[r2SCAN] La3Mg2TaO9 [P21/c]: energy above the hull (EAH) = 0.0 meV/atom, cohesion energy = 6.72 eV per atom, ρ = 6.89 g/cm³, heat of formation with spin-orbit effects included = -3.468 eV per atom